Computed values

| Formula | Space group | Case | Functional | Remark | Result |
|---|---|---|---|---|---|
| amorphous oxide of In and Ga in the atomic ratio 1:2 | - | O atom (of a hydroxyl; neighbours Ga at 2.02 Å (which has 6 O), In at 2.26 Å (5 O), In at 2.35 Å (7 O); H at 0.994 Å; 0.99 Å from the defect) at interstitial H (charge -1; as a hydroxyl; nearest metals Ga at 2.3 Å, Ga at 2.5 Å, In at 2.5 Å, Ga at 2.9 Å and In at 3.0 Å) | LAK ΔSCF on r2SCAN geometries | a learned potential made the glass; metals trap two of the electrons, and in HSE06 such forms are almost never as stable as charge +1; includes a lasting rearrangement of the glass; without the cell's charged background, about 0.2 eV higher per unit of positive charge | O 1s binding energy relative to the average for oxygen in the defect-free film 1.02 eV |
| 4H-SiC | P63mc | Mg on Si's site next to Si on C's site, 4H polytype, charge +4, Cs symmetry | HSE06 at r2SCAN's lattice | further local modes may be missing | ⟨d(Si–C)⟩ over 3 C neighbors of the defect Si 1.842 Å |
| hexagonal ZnO (P63mc) with Pb substituting for 6.25% of the Zn atoms (2.6×10²¹ cm⁻³) | - | regularly spaced neutral dopants, constrained to the pristine r2SCAN cell, no SO coupling | LAK on r2SCAN geometries | not checked against measurements | computed VBM-referenced mean energy of the in-gap impurity band (IB) 0.52 eV; computed minimum energy E_min of the impurity-derived gap states (vs. VBM) 0.00 eV; computed in-gap impurity band maximum above the valence band edge 0.70 eV; filling factor of the impurity band within the energy gap 100 %; Pb-projected weight of the in-gap impurity band 22 %; projection of the in-gap impurity band onto the atoms adjacent to Pb 55 % |
| substitutional S on the Co site at the coincidence-site interface of Si-terminated CoSi2(111) and Ta-terminated WC-structured TaN(0001) | - | solute on an Co site, 1.8 Å from the interface, 0.86 nm²/solute, 7:12 matched surface cells, rotated 10.9°, TaN strained by -2.2%/-2.2% | r2SCAN | not checked against measurements; an idealized interface, with no sites tried inside the TaN | impurity segregation energy with respect to a substitutional lattice site in bulk CoSi2 (negative if bound) 0.62 eV |